Computed values

At the PBEsol level, BiLa2PbZr2 [Imma] shows a formation energy of -0.53 eV/atom.